| formula | case | functional | remark | result |
|---|---|---|---|---|
| amorphous In-Ga-Zn oxide (In:Ga:Zn = 2:3:1) | O atom (bonded to 1 In, 1 Ga and 2 Zn; 3.20 Å from the defect) at an O vacancy with one H 3.9 Å away (charge -1; as H on metal; the missing O was bonded to 1 In, 2 Ga and 1 Zn; the metals nearest to the vacant site are Zn at 1.5 Å, Ga at 1.8 Å, Ga at 2.1 Å, Zn at 2.6 Å and In at 3.6 Å) | LAK on r²SCAN geometries | such values missed their lab check; a learned potential made the glass; metals trap two of the electrons, and in HSE06 such forms are almost never as stable as charge +1 | oxygen-17 quadrupolar coupling C_Q 4.35 MHz |
| amorphous InGaO_x (In/Ga = 1/1) | O atom (bonded to 1 In and 2 Ga; 2.93 Å from the defect) at an O vacancy holding one H (charge -1; as H on metal; the missing O was bonded to 1 In and 2 Ga; nearest metals Ga at 1.6 Å, Ga at 1.6 Å, In at 2.3 Å, In at 3.4 Å and Ga at 3.6 Å) | DFT (r2SCAN) | such values missed their lab check; a learned potential made the glass; metals trap two of the electrons, and in HSE06 such forms are almost never as stable as charge +1 | oxygen-17 quadrupolar coupling C_Q 5.01 MHz; asymmetry ηQ of the quadrupole coupling tensor 0.58 |
| amorphous In-Ga-Zn oxide (In:Ga:Zn = 1:1:4) | O atom (bonded to 1 Ga and 3 Zn; 2.47 Å from the defect) at an O vacancy holding two H (charge +2; as one H on metal and a hydroxyl; the missing O was bonded to 2 In and 2 Zn; nearest metals In at 1.9 Å, Zn at 2.1 Å, Zn at 2.2 Å, Ga at 3.1 Å and In at 3.2 Å) | HSE06 on r²SCAN geometries | such values missed their lab check; a learned potential made the glass | oxygen-17 quadrupolar coupling C_Q 3.09 MHz |
| amorphous InZnO_x (In/Zn = 1/2) | O atom (bonded to 1 In and 3 Zn; to 2 In and 2 Zn without the defect; 3.45 Å from the defect) at an O vacancy (charge +2; the missing O was bonded to 1 In and 3 Zn; nearest metals Zn at 1.6 Å, Zn at 2.2 Å, Zn at 2.2 Å, In at 3.2 Å and In at 3.3 Å) | HSE06 on r²SCAN geometries | such values missed their lab check; a learned potential made the glass; includes a lasting rearrangement of the glass | oxygen-17 quadrupolar coupling C_Q 4.64 MHz |
| amorphous GaZnO_x (Ga/Zn = 1/1) | O atom (bonded to 2 Ga and 1 Zn at 1.87 to 1.96 Å), quenched structure 7, no defects | LAK on r²SCAN geometries | such values missed their lab check; a learned potential made the glass | oxygen-17 quadrupolar coupling C_Q 6.04 MHz |
| amorphous indium gallium zinc oxide with an atomic ratio of In:Ga:Zn = 4:1:1 | O atom (bonded to 3 In and 1 Ga; to 2 In and 2 Ga without the defect; 2.36 Å from the defect) at an O vacancy (charge +2; the missing O was bonded to 3 In; nearest metals In at 2.3 Å, In at 2.5 Å, In at 2.8 Å, In at 3.0 Å and In at 3.1 Å) | HSE06 on r²SCAN geometries | such values missed their lab check; a learned potential made the glass | oxygen-17 quadrupolar coupling C_Q 3.37 MHz |
| amorphous GaZnO_x (Ga/Zn = 2/1) | O atom (bonded to 2 Ga and 2 Zn; 3.35 Å from the defect) at interstitial H (charge -1; as H on metal; nearest metals Ga at 1.6 Å, Zn at 1.8 Å, Ga at 3.0 Å, Ga at 3.1 Å and Ga at 3.2 Å) | HSE06 on r²SCAN geometries | such values missed their lab check; a learned potential made the glass; usually not the lowest form at this charge; includes a lasting rearrangement of the glass | oxygen-17 quadrupolar coupling C_Q -2.95 MHz |
| amorphous InZnO_x (In/Zn = 2/1) | O atom (bonded to 2 In and 2 Zn; 2.96 Å from the defect) at interstitial H (charge -1; as H on metal; nearest metals In at 1.9 Å, In at 2.0 Å, In at 2.2 Å, In at 3.0 Å and Zn at 3.3 Å) | HSE06 on r²SCAN geometries | such values missed their lab check; a learned potential made the glass; usually not the lowest form at this charge; includes a lasting rearrangement of the glass | oxygen-17 quadrupolar coupling C_Q -2.61 MHz |
| amorphous indium gallium zinc oxide with an atomic ratio of In:Ga:Zn = 3:1:1 | O atom (bonded to 2 In and 1 Ga; 3.47 Å from the defect) at interstitial H (charge +1; as a hydroxyl; nearest metals In at 2.3 Å, In at 2.6 Å, In at 2.7 Å, In at 2.9 Å and In at 3.3 Å) | LAK on r²SCAN geometries | such values missed their lab check; a learned potential made the glass; includes a lasting rearrangement of the glass | oxygen-17 quadrupolar coupling C_Q 4.46 MHz |
| amorphous InGaO_x (In/Ga = 1/2) | O atom (bonded to 3 Ga; 2.76 Å from the defect) at an O vacancy (charge 0; the missing O was bonded to 2 In and 1 Ga; nearest metals Ga at 1.6 Å, In at 1.7 Å, In at 2.7 Å, In at 2.9 Å and Ga at 3.4 Å) | LAK on r²SCAN geometries | such values missed their lab check; a learned potential made the glass; the sign means little, as η is near 1 | oxygen-17 quadrupolar coupling C_Q -4.31 MHz |
| amorphous InGaO_x (In/Ga = 3/1) | O atom (bonded to 3 In and 1 Ga at 2.04 to 2.40 Å), quenched structure 5, no defects | LAK on r²SCAN geometries | such values missed their lab check; a learned potential made the glass | oxygen-17 quadrupolar coupling C_Q -2.35 MHz |
| amorphous GaZnO_x (Ga/Zn = 1/2) | O atom (bonded to 1 Ga and 3 Zn at 1.86 to 2.06 Å), quenched structure 3, no defects | r²SCAN with semicore states | such values missed their lab check; a learned potential made the glass | oxygen-17 quadrupolar coupling C_Q -2.73 MHz |
| amorphous InGaO_x (In/Ga = 1/5) | O atom (bonded to 4 Ga; 2.83 Å from the defect) at an O vacancy holding one H (charge -1; as H on metal; the missing O was bonded to 1 In and 2 Ga; nearest metals Ga at 1.4 Å, Ga at 1.6 Å, In at 2.4 Å, Ga at 2.8 Å and Ga at 3.4 Å) | DFT (r2SCAN) | such values missed their lab check; a learned potential made the glass; metals trap two of the electrons, and in HSE06 such forms are almost never as stable as charge +1 | oxygen-17 quadrupolar coupling C_Q 2.20 MHz; asymmetry ηQ of the quadrupole coupling tensor 0.69 |
| amorphous indium gallium zinc oxide with an atomic ratio of In:Ga:Zn = 1:1:2 | O atom (bonded to 1 In, 1 Ga and 1 Zn; 3.25 Å from the defect) at interstitial H (charge -1; as a hydroxyl; nearest metals Ga at 2.3 Å, Zn at 2.4 Å, In at 3.0 Å, Ga at 3.1 Å and In at 3.1 Å) | HSE06 on r²SCAN geometries | such values missed their lab check; a learned potential made the glass; it may ionize in a larger cell; metals trap two of the electrons, and in HSE06 such forms are almost never as stable as charge +1 | oxygen-17 quadrupolar coupling C_Q 4.40 MHz |
| amorphous indium gallium zinc oxide with an atomic ratio of In:Ga:Zn = 3:2:1 | O atom (bonded to 2 In and 1 Ga; 3.46 Å from the defect) at interstitial H (charge -1; as a hydroxyl; nearest metals Ga at 2.4 Å, Ga at 2.5 Å, Zn at 2.5 Å, In at 2.7 Å and In at 2.7 Å) | HSE06 on r²SCAN geometries | such values missed their lab check; a learned potential made the glass; it may ionize in a larger cell; metals trap two of the electrons, and in HSE06 such forms are almost never as stable as charge +1 | oxygen-17 quadrupolar coupling C_Q 4.62 MHz |
| amorphous phase of InGaZnO4 (3 K/ps quench) | O atom (bonded to 2 In, 1 Ga and 1 Zn; 3.90 Å from the defect) at an O vacancy with one H 2.1 Å away (charge -1; as H on metal; the missing O was bonded to 2 In, 1 Ga and 1 Zn; the metals nearest to the vacant site are In at 1.3 Å, In at 2.1 Å, Ga at 2.3 Å, Zn at 2.7 Å and Ga at 3.4 Å) | HSE06 on r²SCAN geometries | such values missed their lab check; a learned potential made the glass; metals trap two of the electrons, and in HSE06 such forms are almost never as stable as charge +1 | oxygen-17 quadrupolar coupling C_Q -3.49 MHz |
| amorphous indium gallium zinc oxide with an atomic ratio of In:Ga:Zn = 2:1:3 | O atom (bonded to 1 In and 3 Zn; to 1 In and 4 Zn without the defect; 3.96 Å from the defect) at an O vacancy (charge +2; the missing O was bonded to 1 Ga and 3 Zn; nearest metals Zn at 2.2 Å, Ga at 2.2 Å, Zn at 2.2 Å, Zn at 2.6 Å and Ga at 3.2 Å) | DFT (r2SCAN) | such values missed their lab check; a learned potential made the glass; includes a lasting rearrangement of the glass | oxygen-17 quadrupolar coupling C_Q 1.96 MHz; asymmetry ηQ of the quadrupole coupling tensor 0.15 |
| amorphous indium gallium zinc oxide with an atomic ratio of In:Ga:Zn = 2:1:2 | O atom (bonded to 2 In and 2 Zn; 3.44 Å from the defect) at an O vacancy (charge 0; the missing O was bonded to 2 Ga and 1 Zn; nearest metals Ga at 1.3 Å, Zn at 1.9 Å, Ga at 2.7 Å, Zn at 2.8 Å and In at 3.4 Å) | HSE06 on r²SCAN geometries | such values missed their lab check; a learned potential made the glass; includes a lasting rearrangement of the glass | oxygen-17 quadrupolar coupling C_Q -2.53 MHz |
| amorphous indium gallium zinc oxide with an atomic ratio of In:Ga:Zn = 1:4:1 | O atom (bonded to 1 In and 2 Ga; 3.48 Å from the defect) at an O vacancy (charge 0; the missing O was bonded to 1 In, 1 Ga and 2 Zn; nearest metals Zn at 1.7 Å, In at 1.7 Å, Zn at 1.8 Å, Ga at 2.4 Å and Ga at 3.6 Å) | HSE06 on r²SCAN geometries | such values missed their lab check; a learned potential made the glass | oxygen-17 quadrupolar coupling C_Q 5.57 MHz |
| amorphous InGaO_x (In/Ga = 2/1) | O atom (of a hydroxyl; neighbours In at 2.20 Å (which has 6 O), In at 2.20 Å (7 O), In at 2.48 Å (6 O); H at 0.989 Å; 0.99 Å from the defect) at interstitial H (charge +1; as a hydroxyl; nearest metals In at 2.5 Å, In at 2.6 Å, Ga at 2.6 Å, In at 3.0 Å and In at 3.3 Å) | LAK on r²SCAN geometries | such values missed their lab check; a learned potential made the glass | oxygen-17 quadrupolar coupling C_Q -5.39 MHz; asymmetry ηQ of the quadrupole coupling tensor 0.46 |
| amorphous Ga-Zn oxide (Ga:Zn = 1:5) | O atom (bonded to 4 Zn; 3.13 Å from the defect) at interstitial H (charge +1; as a hydroxyl; nearest metals Zn at 2.3 Å, Zn at 2.5 Å, Zn at 2.5 Å, Zn at 2.6 Å and Zn at 2.7 Å) | DFT (r2SCAN) | such values missed their lab check; a learned potential made the glass | oxygen-17 quadrupolar coupling C_Q -1.29 MHz; asymmetry ηQ of the quadrupole coupling tensor 0.45 |
| amorphous In-Zn oxide (In:Zn = 5:1) | O atom (bonded to 3 In and 1 Zn; 3.69 Å from the defect) at an O vacancy (charge +2; the missing O was bonded to 4 In; nearest metals In at 2.4 Å, In at 2.4 Å, In at 2.5 Å, In at 2.6 Å and Zn at 3.7 Å) | DFT (r2SCAN) | such values missed their lab check; a learned potential made the glass | oxygen-17 quadrupolar coupling C_Q 3.27 MHz; asymmetry ηQ of the quadrupole coupling tensor 0.68 |
| amorphous InZnO_x (In/Zn = 1/1) | O atom (bonded to 1 In and 2 Zn at 1.87 to 2.03 Å), quenched structure 5, no defects | r²SCAN with semicore states | such values missed their lab check; a learned potential made the glass | oxygen-17 quadrupolar coupling C_Q 4.51 MHz |
| amorphous GaZnO_x (Ga/Zn = 5/1) | O atom (bonded to 3 Ga at 1.82 to 1.92 Å) (the higher in coupling of 2 such), quenched structure 4, no defects | LAK on r²SCAN geometries | such values missed their lab check; a learned potential made the glass | oxygen-17 quadrupolar coupling C_Q 5.37 MHz |